one Ir atom on free-standing graphene with a divacancy whose 4 rim atoms each carry one H; rev-vdW-DF2 on r2SCAN+rVV10 geometries (remark: not checked against measurements; a trap on the path costs more to leave; leaving the opening costs more); permeation barrier across the sheet, referenced to the landing site 1.11 eV
one Pd atom on free-standing monolayer 1H-MoTe2 with one Mo vacancy; rev-vdW-DF2 on r2SCAN+rVV10 geometries (remark: not checked against measurements; a trap on the path costs more to leave; leaving the opening costs more); permeation barrier across the sheet, referenced to the landing site 0.18 eV
one Ir atom on free-standing pristine monolayer 1T-HfS2; HSE06+rVV10 on r2SCAN+rVV10 geometries (remark: not checked against measurements; may not be converged); permeation barrier across the sheet, referenced to the landing site 2.32 eV
isolated In atom on a suspended pristine 1T-HfS₂ monolayer; HSE06+rVV10 on r2SCAN+rVV10 geometries (remark: not checked against measurements; may not be converged); permeation barrier across the sheet, referenced to the landing site 5.76 eV
one W atom on free-standing monolayer 1H-WSe2 with O in place of one Se of the upper face; r2SCAN+rVV10 (remark: not checked against measurements; the top is a crossing of two electronic states; a trap on the path costs more to leave; from below, a trap on the path costs more to leave; assumes that the spin changes freely); E_b(top→bottom) through the sheet, referenced to the landing site 1.42 eV; E_b(bottom→top) through the sheet, referenced to the landing site 0.16 eV
Co (single atom) / free-standing pristine 1L 1H-NbS₂; RPBE on rev-vdW-DF2 geometries (remark: not checked against measurements; assumes that the spin changes freely); permeation barrier across the sheet, referenced to the landing site 2.15 eV
one Co atom on free-standing monolayer 1T-PtS2 with two S vacancies, one in each face and as close as they can be; rev-vdW-DF2 on r2SCAN+rVV10 geometries (remark: not checked against measurements; the saddle is unconfirmed; the empty opening is metastable; assumes that the spin changes freely; leaving the opening costs more); permeation barrier across the sheet, referenced to the landing site 0.86 eV
one Li atom on a defect-free, freestanding hexagonal SiO₂ bilayer; HSE06+rVV10 on r2SCAN+rVV10 geometries (remark: not checked against measurements); permeation barrier across the sheet, referenced to the landing site 0.51 eV
lone calcium adatom on suspended monolayer graphene with a carbon monovacancy; r2SCAN+rVV10 (remark: not checked against measurements); permeation barrier across the sheet, referenced to the landing site 5.94 eV
single Ca atom on freestanding h-BN monolayer with a 21.8° tilt grain boundary of pentagon-heptagon (5-7) pairs containing B-B bonds; r2SCAN+rVV10 (remark: not checked against measurements); E_b(top→bottom) through the sheet, referenced to the landing site 5.12 eV; E_b(bottom→top) through the sheet, referenced to the landing site 5.08 eV
Cu adatom on freestanding pristine 1H-MoS₂ monolayer, biaxially stretched by 6%; HSE06+rVV10 on r2SCAN+rVV10 geometries (remark: not checked against measurements); permeation barrier across the sheet, referenced to the landing site 2.05 eV
single Hf atom on suspended 1H-MoS₂ monolayer with a 21.8° 5-7 tilt grain boundary having Mo-Mo bonds; RPBE on r2SCAN+rVV10 geometries (remark: not checked against measurements; leaving the opening costs more); permeation barrier across the sheet, referenced to the landing site 1.74 eV